Calculated properties

Within GGA-PBEsol, Si3Ge2Sn (space group P3m1, #156) (+2.25% uniaxial strain along [1-100]) is found to have an energy relative to the unstrained cell of 3.990 meV/atom and a uniaxial stress, positive in tension of 2.578 GPa.

In2AlNSb2 (space group I-4m2, #119) (-2% biaxial strain in the (001) plane) was studied in GGA-PBEsol (remark: doubtful), where its energy relative to the unstrained cell equals 1.999 meV/atom.

galena (PbS) (+4.5% uniaxial strain along [110], other dimensions held) was studied in PET-OMAD-S (machine-learned potential), where its energy relative to the unstrained cell equals 13.16 meV/atom and its uniaxial stress, positive in tension equals 3.505 GPa.

Within PET-OMat-S (machine-learned potential), Co3Ge2S2 (space group R-3m, #166) (+1.2% uniaxial strain along [0001]) is found to have an energy relative to the unstrained cell of 1.063 meV/atom and a uniaxial stress, positive in tension of 2.007 GPa.

Within GGA-PBEsol, Pb2GeSe3 (space group P-3m1, #164) (+2.4% shear strain between [0001] and [1-100]) is found to have an energy relative to the unstrained cell of 2.457 meV/atom and a shear stress of 1.249 GPa.

Within revPBE+D3(BJ), cubic CaF2 (+3% uniaxial strain along [001], other dimensions held) is found to have an energy relative to the unstrained cell of 5.805 meV/atom and a uniaxial stress, positive in tension of 4.234 GPa.

Within rigid-ion Morse (force field), lithium niobate-type ZnGeO3 (-1% biaxial strain in the (10-10) plane) is found to have an energy relative to the unstrained cell of 2.681 meV/atom and a mean in-plane stress, positive in tension of -4.576 GPa.

Within MACE-MPA-0 (machine-learned potential), InAlAsSb (space group P3m1) (-2% uniaxial strain along [11-20]) is found to have an energy relative to the unstrained cell of 1.890 meV/atom and a uniaxial stress, positive in tension of -1.029 GPa.

Within r²SCAN, Ru4Ge3Si (space group R3) (-1% biaxial strain in the (0001) plane) is found to have an energy relative to the unstrained cell of 3.849 meV/atom and a mean in-plane stress, positive in tension of -4.293 GPa.

Within LDA, PbSiGe2 (space group P3m1, #156) (+1.5% biaxial strain in the (0001) plane, other dimensions held) (remark: doubtful: it includes the strain energy of another functional's geometry) is found to have an energy relative to the unstrained cell of 21.32 meV/atom.

Cd2SeTe (space group R3m, #160) (+3% biaxial strain in the (0001) plane, other dimensions held) was studied in PBE+D3(BJ), where its energy relative to the unstrained cell equals 16.59 meV/atom and its mean in-plane stress, positive in tension equals 2.596 GPa.

zinc-blende InAs (space group F-43m) (-2% biaxial strain in the (001) plane) was studied in SevenNet-l3i5+D3(BJ) (machine-learned potential), where its energy relative to the unstrained cell equals 4.745 meV/atom and its mean in-plane stress, positive in tension equals -1.342 GPa.